r²SCAN gives an In atom (bonded to 6 O; 2.72 Å from the defect) at interstitial H (charge +1; as a hydroxyl; nearest metals Ga at 2.3 Å, Ga at 2.6 Å, In at 2.7 Å, Ga at 2.9 Å and Ga at 3.1 Å) in amorphous InGaZnO4 of low density (4.75 g/cm³) (remark: not checked against measurements; a learned potential made the glass; includes a lasting rearrangement of the glass; without the cell's charged background, about 0.2 eV higher per unit of positive charge; with the core hole its sign may differ) an In 1s BE shift (initial state only) vs. mean In BE of the defect-free film of 0.07 eV and an In 1s binding energy shift in the initial-state approximation, relative to the same atom without the defect of 0.34 eV.